Computed values

DD-PBE0 on HSE06 geometries gives the Cd_Al defect in sapphire (aluminum(III) oxide) (charge +1, spin 1, about C3 symmetry, nucleus: Al with 6 O at 1.85 to 1.98 Å, 1.88 Å from the atom with the most spin, mean of 3 alike) an e²qQ/h of ²⁷Al of 1.80 MHz and a Voronoi atomic spin population ρ of -0.001 electrons.
r2SCAN on HSE06 geometries gives Mo_In-Al_In in c-diindium trioxide (charge +2, spin 1/2, on the In site with 6 O at a mean 2.18 Å and the In site with 6 O at a mean 2.19 Å, about C1 symmetry, nucleus: Al with 5 O at 1.83 to 1.97 Å, part of the defect, 3.53 Å from the atom with the most spin) an e²qQ/h of ²⁷Al of 5.57 MHz and a Voronoi atomic spin population ρ of 0.001 electrons.
PBEsol on HSE06 geometries gives Ti_Al-Sc_Al in aluminium nitride (charge 0, spin 1/2, about Cs symmetry, nucleus: Al with 4 N at 1.87 to 1.89 Å, 3.23 Å from the atom with the most spin, mean of 2 alike) an e²qQ/h of ²⁷Al of -2.22 MHz and a Voronoi atomic spin population ρ of 0.006 electrons.
DD-PBE0 on HSE06 geometries predicts that N_O-Al_Ge in alpha-quartz germanium(IV) oxide (charge +1, spin 1/2, about C1 symmetry, nucleus: Al with 3 O at 1.68 to 1.89 Å and 1 N at 1.94 Å, part of the defect, 1.94 Å from the atom with the most spin) has an e²qQ/h of ²⁷Al of -19.1 MHz and a Voronoi atomic spin population ρ of -0.002 electrons.
HSE06 gives Liᵢ-Al_Hf in monoclinic hafnium(IV) oxide (charge +1, spin 1/2, about C1 symmetry, nucleus: Al with 5 O at 1.82 to 1.95 Å and 1 Li at 2.41 Å, part of the defect, 1.9 Å from the atom with the most spin) an e²qQ/h of ²⁷Al of 4.65 MHz, an EFG asymmetry parameter η of 0.60, a Voronoi atomic spin population ρ of -0.005 electrons, a spin-up minus spin-down s occupation in the atom's PAW sphere of -0.001 electrons, a site-projected net spin of p character (PAW sphere) of -0.003 electrons and a d-projected spin magnetization within the atom's PAW sphere of -0.001 electrons.